| crystal | symmetry | system | theory | result | experiment |
|---|---|---|---|---|---|
| RbCrCl3 | P4/mbm | - | r2SCAN+U | crystal density 3.18 g/cc | - |
| B2 TiZn | - | - | r2SCAN+rVV10 | crystal density 6.25 g/cc; energy relative to competing phases 31 meV atom⁻¹; cohesive energy per atom 3.53 eV per atom; DOS(E_F) 0.22 per eV per atom | - |
| trigonal GdB9 (gadolinium boride) | P-3m1 | - | r2SCAN | volume per atom 10 Å^3/atom | - |
| monoclinic NaHF(BF4) | Pc | - | r2SCAN | net magnetic moment μ 0.0 μ_B/atom | - |
| triclinic LiMnVO4F | P-1 | - | r2SCAN+U | crystal density 3.40 g/cc; energy relative to competing phases 23 meV atom⁻¹ | - |
| inverse perovskite Ca3TlN | - | - | r2SCAN | E_f -0.8 eV per atom | - |
| tetragonal CsAc2CuSe4 (cesium actinium copper selenide) | I-42d | - | r2SCAN+rVV10 | crystal density 6.81 g/cc; energy relative to competing phases 69 meV atom⁻¹; cohesive energy per atom 4.69 eV per atom | - |
| orthorhombic K2Ga2GeAs4 | Ibam | gap: HSE06, wavelength: 808, thickness: 500 | r2SCAN with independent particles and HSE06's gap, at long wavelengths | zero-frequency IPA refractive index n(0) 2.89; zero-frequency birefringence at the independent-particle level 0.302 | - |
| tetragonal Lu3Ni2B2C3 | I4/mmm | - | r2SCAN | E_f -0.6 eV per atom | - |
| Rb5I4Br | Amm2 | - | HSE06 | calculated lowest direct bandgap 4.70 eV | - |
| B2 GdCu | - | - | PBE | crystal density 8.46 g/cc; energy relative to competing phases 15 meV atom⁻¹; cohesive energy per atom 3.83 eV per atom; DOS(E_F) 0.62 per eV per atom | - |
| Cs2Te | Pnma | - | HSE06 | calculated E_g 2.6 eV | band gap 3.3 eV |
| orthorhombic Yb-Pt-In compound YbPtIn | Pnma | - | PBE | E_f -0.9 eV per atom | - |
| monoclinic CeOF2 | P21/c | - | r2SCAN | E_f -3.9 eV per atom | - |
| Li4UO5 | I4/m | - | PBEsol | calculated E_g 2.1 eV | - |
| TiPdGe | Pnma | - | r2SCAN | crystal density 8.12 g/cc; energy relative to competing phases -77 meV atom⁻¹; cohesive energy per atom 4.96 eV per atom; DOS(E_F) 0.11 per eV per atom | - |
| cubic TlTaF6 (thallium tantalum fluoride) | Fm-3m | - | r2SCAN | incompressibility 15 GPa | - |
| chalcopyrite silver indium ditelluride | - | - | r2SCAN with spin-orbit coupling | r2SCAN spin splitting at the conduction band minimum 0.000 meV; r2SCAN Rashba coefficient α_R at the CBM 0.01 eV Å; valley splitting at the valence band maximum (r2SCAN) 0.000 meV | - |
| rhombohedral YMo3O6 (yttrium molybdenum oxide) | R3 | - | r2SCAN+U | energy advantage of parallel spin alignment over the best alternative arrangement -98 meV per magnetic atom | - |
| tetragonal Os2SiB2 | I4/mmm | - | r2SCAN | energy relative to competing phases -28 meV atom⁻¹; DOS(E_F) 0.11 per eV per atom | - |
| rhombohedral KGdO2 (potassium gadolinium oxide) | R-3m | - | r2SCAN+rVV10 | calculated E_g 4.0 eV | - |
| rhombohedral NaTaN2 (sodium tantalum nitride) | R-3m | - | PBE | crystal density 7.93 g/cc; energy relative to competing phases -175 meV atom⁻¹; cohesive energy per atom 5.84 eV per atom | - |
| monoclinic KRa2IO6 | C2/m | - | r2SCAN | O2 release energy 2.85 eV per molecule; mass loss as O2 in the first decomposition step 9.0 % | - |
| cubic ScVF6 (scandium vanadium fluoride) | Fm-3m | - | r2SCAN | calculated lowest direct bandgap 0.90 eV | - |